Computed values

InGaSbN (P4/nmm) by GAM => formation energy 0.6 eV atom⁻¹
Cu2Al2S2TeSe (P1, #1) by DFT-LDA => formation energy -0.6 eV atom⁻¹
Sn9Si (I-4, #82) by r2SCAN meta-GGA => formation energy 0.0 eV atom⁻¹
SrGdZn2Ga2 (P-3m1, #164) by PET-OMat-S (machine-learned potential) => formation energy -0.5 eV atom⁻¹